r2SCAN meta-GGA run on F on O's site in amorphous InGaZnO4 of low density (4.75 g/cm³), charge -1, as a fluoride ion, with two electrons trapped near it, with F bonded to Ga at 1.86 Å, Zn at 2.35 Å, In at 2.55 Å (remark: a learned potential made the glass; in a larger cell the conduction band may take its electrons) finished: harmonic frequency of the defect's highest localized mode with the host clamped = 419 1/cm, net atomic charge of that F from Bader analysis = -0.80 e